DFT results

At the r²SCAN level, cubic SnAmBa2O6 (Fm-3m) shows an electron density of states mass of 2.3 m_e, an effective density of conduction states at 300 K of 8.9e+19 per cm³, a distance to the next conduction band of its spin of 0.31 eV, a distance to the conduction bottom of the other spin of 1.94 eV, a hole mass of 2.4 m_e and a hole density of states mass of 1.8 m_e.

At the r²SCAN level, cubic PuInK2O6 (Fm-3m) shows a formation energy of -2.2 eV/atom.

At the r²SCAN+rVV10 level, monoclinic IrH2Br6 (C2/c) shows an electron density of states mass of 7.1 m_e, an effective density of conduction states at 300 K of 4.7e+20 per cm³, a distance to the next conduction band of its spin of 1.77 eV, a hole mass of 3.2 m_e, a hole density of states mass of 3.6 m_e and an effective density of valence states at 300 K of 1.7e+20 per cm³.

At the r²SCAN level, tetragonal Zn5Pd2Ir (I4/mmm) shows an absorption of a small sphere in water (400 to 700 nm) of 23 μm²/μm³ and an absorption of a small sphere in water (700 to 1350 nm) of 4.7 μm²/μm³.

According to r²SCAN, Sr2AgO3 (Immm) has an elastic constant (C44) of 75.0 GPa, an elastic constant (C55) of 32.7 GPa and an elastic constant (C66) of 27.9 GPa.

At the r²SCAN level, tetragonal RuNa2F6 (P4_2/mnm) shows a formation energy of -2.5 eV/atom.

At the r²SCAN+rVV10 level, triclinic C28H22Ag2Cl2O8 (P-1) shows a formation energy of 0.0 eV/atom.

According to r²SCAN, trigonal NiFe2 (P-3m1) has a plasma frequency of 7.01 eV, a rms Fermi velocity of 4.63 ×10⁵ m/s, a resistivity times mean free path of 6.64 ×10⁻¹⁶ Ω m², a lowest plasma frequency of 6.83 eV, a highest plasma frequency of 7.37 eV and a resistivity times mean free path along best axis of 5.66 ×10⁻¹⁶ Ω m².

At the r²SCAN level, monoclinic Ag2MgBa8 (Cm) shows a resistivity times mean free path along worst axis of 76.3 ×10⁻¹⁶ Ω m² and a spin polarisation of current of -16 %.

According to r²SCAN, hexagonal SnNiMg2 (P6_3/mmc) has an elastic constant (C11) of 156 GPa, an elastic constant (C12) of 84.6 GPa, an elastic constant (C13) of 26.2 GPa, an elastic constant (C33) of 124 GPa and an elastic constant (C44) of 42.1 GPa.

At the r²SCAN level, monoclinic Ga2Ru3Sc2 (C2/m) shows an electrons per atom (filled shells, Ga 4p) of 2.2 and a band centre from the Fermi level (filled shells, Ga 4p) of -3.54 eV.

At the r²SCAN+rVV10 shifted to the HSE06 gap level, trigonal BiTlRbBr6 (P312) shows a refractive index at 589 nm (across c) of 2.29 and a refractive index at 589 nm (along c) of 2.23.

At the r²SCAN level, V5Cr3 (P4/mmm) shows a volume of 13 Å³/atom.

According to r²SCAN, monoclinic Pt3NbMg2Sb3 (Cc) has an electron density of states mass of 0.54 m_e, an effective density of conduction states at 300 K of 1e+19 per cm³, a distance to the next conduction band of 0.42 eV, a hole mass of 0.58 m_e, a hole density of states mass of 0.72 m_e and an effective density of valence states at 300 K of 1.5e+19 per cm³.

According to r²SCAN, monoclinic Sn2In2Au3 (C2/m) has a mean Bader charge (Au) of -0.82 e, a mean Bader charge (In) of 0.74 e and a mean Bader charge (Sn) of 0.48 e.

According to r²SCAN, La3RhPdPtSn3 (P-6) has a unscreened plasma energy of free electrons of 2.68 eV, a least unscreened plasma energy over polarisations of 2.26 eV, a lowest plasmon of 13.48 eV, a sunlight absorbed by an opaque piece of 49 %, a daylight through a 10 nm film of 25 % and a width of hyperbolic range of 0.00 eV.

At the r²SCAN+rVV10 level, monoclinic AuCsI2Cl2 (P2_1/c) shows a mean Bader basin volume (Cs) of 39.3 Å³, a mean Bader basin volume (Au) of 25.4 Å³, a mean Bader basin volume (I) of 45.7 Å³ and a mean Bader basin volume (Cl) of 34.2 Å³.

At the r²SCAN level, tetragonal Ir9RuMn2 (P4/mmm) shows a calculated band gap with spin-orbit coupling of 0.00 eV.

According to r²SCAN, tetragonal Ru4ScGe3 (I4/mmm) has a bulk modulus of 217 GPa.

According to r²SCAN+U, orthorhombic MnRbCsF5 (Pmmm) has a magnetic moment of 0.0 μB/atom.

According to r²SCAN+U+rVV10 shifted to the HSE06 gap, monoclinic CrTl3Br6 (P2_1/c) has a refractive index at long wavelengths of 2.24, an electronic permittivity of 5.00, a refractive index at 589 nm of 2.47, a birefringence at long wavelengths of 0.083, a birefringence at 589 nm of 0.190 and an onset of direct absorption at 1 per μm of 2.29 eV.

According to r²SCAN, tetragonal GaCuFe2 (P4/mmm) has a permittivity at 633 nm (ε1) of -4.3 and a permittivity at 633 nm (ε2) of 17.

According to r²SCAN, tetragonal Pt4La2Ge3P (P-4m2) has a reflectance (450 nm) of 42 %, a reflectance (550 nm) of 45 %, a reflectance (633 nm) of 48 % and a reflectance (650 nm) of 48 %.

According to r²SCAN, BaLa2Ag2Sn2 (R-3m) has a mean Bader basin volume (Ba) of 31.7 Å³, a mean Bader basin volume (La) of 24.0 Å³, a mean Bader basin volume (Ag) of 27.4 Å³ and a mean Bader basin volume (Sn) of 37.9 Å³.